DFT results

Q: What does r²SCAN give for CeMg₇NiIn [Immm]?
A: The energy of formation is -0.09 eV/atom.

Task: estimate the r²SCAN result for NaCo₂Al₃O₉ [P-3].
Answer: energy of formation -2.26 eV/atom

Task: estimate the r²SCAN result for scandium monobismuthide [P6₃/mmc] (spin-paired calculation).
Answer: energy of formation -0.85 eV/atom

Q: What does r²SCAN give for PbBiSbTe4 [R3m]?
A: The energy of formation is -0.28 eV/atom.